According to one-shot HSE06 on r2SCAN+rVV10 orbitals and geometries, a freestanding Hf0.5Zr0.5O2 membrane with (011) faces and 6 cation layers, derived from the polar oIII polymorph (Pca2_1) (polar axis c, Hf and Zr in alternate planes, with 1 × (OH⁻ added on the positive face and H⁺ added on the negative face) per 37 Å² cell) (remark: not checked against measurements; sensitive to the arrangement of H) has an ionisation energy change ΔIE from the bare film (bulk band-edge reference, two-face average) of -0.15 eV.
At the one-shot HSE06 on r2SCAN+rVV10 orbitals and geometries level, a free-standing (112) film of 8 cation layers cut from tetragonal (P42/nmc) HfO2 (indexed on a 3.6 × 3.6 × 5.2 Å cell, with 3 HCl taken up on each face per 36 Å² cell) (remark: not checked against measurements; it may have no barrier to the lower form; sensitive to the arrangement of H; only metastable) shows an ionisation energy change ΔIE from the bare film (bulk band-edge reference, two-face average) of 2.85 eV.
According to one-shot HSE06 on r2SCAN+rVV10 orbitals and geometries, an m-ZrO2 (100) slab in vacuum (P21/c, 6 cation layers) (with 1 NH3 taken up on each face per 28 Å² cell) (remark: not checked against measurements; sensitive to the arrangement of H) has an ionisation energy change ΔIE from the bare film (bulk band-edge reference, two-face average) of -1.94 eV.